When SnCdS2 (C2) is calculated with DFT (PBEsol), the transverse speed of sound in a polycrystal is 1.602 km/s and the elastic Debye temperature is 185.9 K.
When Sr2CdAsSb (Cmc2_1) (biaxial ε_∥ = +1.5%, (010) plane) is calculated with DFT (PBEsol), the lowest optical phonon at the zone centre (negative if imaginary) is 48.99 cm⁻¹.
We ran HSE06 hybrid DFT on SrAg2GaGe (I4mm) and found that its formation energy is -0.3 eV per atom.
When InFeBr6 (P-1) is calculated with r2SCAN meta-GGA, the mean electron effective mass is 1.73 electron masses.
When LaYBi2 (R-3m) (+1% biaxial strain in the (10-10) plane) is calculated with r2SCAN meta-GGA (remark: without LO-TO splitting), the highest zone-center phonon frequency is 157 cm⁻¹.
When Rb2ZnGeTe4 (I-42m) is calculated with OFR2, the hole mass (harmonic mean over directions) is 0.694 m_e.
When Cd4SnSe5 (I4/mmm) is calculated with HISS, the density of states within about 0.2 eV of the Fermi level is 0.074 states/eV per atom.
When NaCa2AlS4 (I-42m) is calculated with r2SCAN meta-GGA, the static dielectric constant is 8.
When TaV3Mo4 (Pmmm) is calculated with HSE06 hybrid DFT, the volume is 15 Å³ per atom.
When Ti3RePt2 (P4/mmm) is calculated with r2SCAN meta-GGA, the volume is 15 Å³ per atom.
We ran DFT (PBEsol) on YLuO3 (Pnma) (biaxial ε_∥ = +3%, (001) plane) and found that its energy relative to the unstrained cell is 19.82 meV/atom and its mean in-plane stress, positive in tension is 7.670 GPa.
We ran HSE06 hybrid DFT on Ir3Pd3Ge2Si (P-6) and found that its computed band gap is 0.0 eV.